interstitial Fe near the interface of Si4O5N2 on Si(001), 0.2 Å into the Si from interface 2, bonded to 1 N + 4 Si at charge +2, bonded to 1 N + 5 Si at charge -1 | HSE06 (remark: one site in one model; this method missed its lab check) | isotropic Fe-57 hyperfine coupling constant of the atom with the largest spin density, charge state 0 -14.7 MHz